Computed values

- amorphous InGaZnO4 (cooled at 3 K/ps), In atom (bonded to 5 O at 2.08 to 2.21 Å), defect-free, quenched sample 8: DFT-r2SCAN (remark: such values missed their lab check, which had only other elements; a learned potential made the glass) ¹¹⁵In nuclear quadrupole coupling constant (C_Q) 91 MHz, asymmetry η_Q of the quadrupole coupling tensor 0.07